compound, space group, system, method, calculated VBM–CBM gap [eV], experimental value
HfPtGe, P-62m, -, hybrid DFT (HSE06), 0.00, -
Pd7Cu4In, P-1, -, r2SCAN+SOC, 0.00, -
AgHgSI (010) surface, P212121, 3.8 Å film, GW (G₀W₀@PBE), 4.20, -
PtAgBi2, P-3m1, "(11-20) surface, 8.9 Å film", r2SCAN+SOC, 0.00, -
Hf2IrPd, -, "slab model of the (001) surface, about 9 Å thick (on the ordered crystal's own axes), with Ni for the outermost Ir", HISS, 0.00, -
Ca2RuZn6 (0001) surface, P-3m1, 5.8 Å film, DFT (LDA), 0.00, -
IrRh2Pt (11-20) surface, R-3m, 6.8 Å film, DFT-PBEsol, 0.00, -
AgZnPO4 (silver zinc phosphate), I-4, "(100) facet, 10.2 Å film", r2SCAN+rVV10, 2.46, -
CsClF6, R-3, -, r2SCAN+SOC, 3.67, -
Pb4SnSSe4, R3m, -, hybrid DFT (HSE06), 0.53, -
Au4Mg2SiGeS6Se2, Cm, -, hybrid DFT (HSE06), 1.55, -
In5As2Sb3 (010) surface, Cm, 9.0 Å film, EV93, 1.02, "bulk InAs0.4Sb0.6 (alloy, F-43m): optical gap = 0.1 eV (298 K, approximate composition of gap minimum; may be raised by Moss-Burstein shift, optical absorption)"